{"compound": "YReCo(103) surface", "space_group": "#74", "method": "DFT-r2SCAN", "specific surface energy [J/m2]": 2.04}
{"compound": "Cs2WO4 (caesium tungstate)", "space_group": "#12", "system": "(40-1) face", "method": "DFT-r2SCAN", "specific surface energy [J/m2]": 0.19}
{"compound": "MgTiB4", "space_group": "Pmmm", "system": "(031) surface", "method": "DFT-r2SCAN", "specific surface energy [J/m2]": 2.50}
{"compound": "V6ON5(11-24) surface", "space_group": "#189", "method": "DFT-PBEsol", "specific surface energy [J/m2]": 3.52}
{"compound": "MgBe4Se5(10-1) surface", "space_group": "#4", "method": "r²SCAN+rVV10", "specific surface energy [J/m2]": 0.58}
{"compound": "ScAs (scandium monoarsenide)", "space_group": "#194", "system": "(21-30) face", "method": "DFT-r2SCAN", "specific surface energy [J/m2]": 0.77}
{"compound": "P2O5 (phosphoric anhydride)", "space_group": "#62", "system": "(112) face", "method": "DFT-r2SCAN", "specific surface energy [J/m2]": 0.47}
{"compound": "Y4BiTe3(100) surface", "space_group": "#221", "method": "DFT-r2SCAN", "specific surface energy [J/m2]": 0.41}
{"compound": "Hf2Ge3(111) surface", "space_group": "#59", "method": "r²SCAN+rVV10", "specific surface energy [J/m2]": 1.47}
{"compound": "LiScRhSb(110) surface", "space_group": "#216", "method": "DFT-PBEsol", "specific surface energy [J/m2]": 1.25}
{"compound": "VSi2", "space_group": "F222", "system": "(113) surface", "method": "DFT-r2SCAN", "specific surface energy [J/m2]": 2.22}
{"compound": "PbGa2Al3TaO11(10-11) surface", "space_group": "#186", "method": "DFT-r2SCAN", "specific surface energy [J/m2]": 1.40}
{"compound": "Mg4CdS5(310) surface", "space_group": "#87", "method": "DFT-r2SCAN", "specific surface energy [J/m2]": 0.46}
{"compound": "CaMg8Ag4(321) surface", "space_group": "#139", "method": "DFT-r2SCAN", "specific surface energy [J/m2]": 0.88}
{"compound": "ScMnPd2(102) surface", "space_group": "#123", "method": "DFT-r2SCAN", "specific surface energy [J/m2]": 1.34}
{"compound": "AuGa5Te8(001) surface", "space_group": "#111", "method": "r²SCAN+rVV10", "remark": "may be polar", "specific surface energy [J/m2]": 0.35}
{"compound": "ScHfNb4(0001) surface", "space_group": "#164", "method": "DFT-PBEsol", "specific surface energy [J/m2]": 1.94}
{"compound": "Mo3Tc4RuAl2(110) surface", "space_group": "#123", "method": "DFT-PBEsol", "specific surface energy [J/m2]": 2.78}
{"compound": "TlNdO3", "space_group": "R-3", "system": "(01-12) surface", "method": "r²SCAN+rVV10", "specific surface energy [J/m2]": 1.07}
{"compound": "MgAu2O4(111) surface", "space_group": "#20", "method": "DFT-r2SCAN", "remark": "may be polar", "specific surface energy [J/m2]": 1.42}
{"compound": "CaCd3Ti2Sn2O12(111) surface", "space_group": "#1", "method": "DFT-r2SCAN", "specific surface energy [J/m2]": 1.34}
{"compound": "Bi4CuSnIr7Te3Se8(10-11) surface", "space_group": "#146", "method": "DFT-r2SCAN", "remark": "may be polar", "specific surface energy [J/m2]": 1.01}
{"compound": "BiGeO4(110) surface", "space_group": "#88", "method": "r²SCAN+rVV10", "specific surface energy [J/m2]": 0.65}
{"compound": "Sc2CuGa8(100) surface", "space_group": "#123", "method": "DFT-r2SCAN", "specific surface energy [J/m2]": 0.97}
{"compound": "TiCoB(20-21) surface", "space_group": "#189", "system": "treated as non-magnetic", "method": "DFT-r2SCAN", "specific surface energy [J/m2]": 3.06}
{"compound": "HfIrSn(110) surface", "space_group": "#216", "method": "DFT-r2SCAN", "specific surface energy [J/m2]": 1.67}
{"compound": "BiV3O9", "space_group": "C2/c", "system": "(100) surface", "method": "r²SCAN+rVV10", "specific surface energy [J/m2]": 0.45}
{"compound": "MgPo (magnesium polonide)", "space_group": "#186", "system": "(11-20) face", "method": "r²SCAN+rVV10", "specific surface energy [J/m2]": 0.35}
{"compound": "Ca6LaPt3", "space_group": "P63mc", "system": "(10-10) surface", "method": "DFT-r2SCAN", "specific surface energy [J/m2]": 0.62}
{"compound": "MnNiSn(130) surface", "space_group": "#63", "method": "DFT-r2SCAN", "specific surface energy [J/m2]": 1.22}
{"compound": "Ag2CuSbTe4", "space_group": "I-42m", "system": "(110) surface", "method": "r²SCAN+rVV10", "specific surface energy [J/m2]": 0.36}
{"compound": "Cs3GaSb2(110) surface", "space_group": "#71", "method": "DFT-r2SCAN", "specific surface energy [J/m2]": 0.11}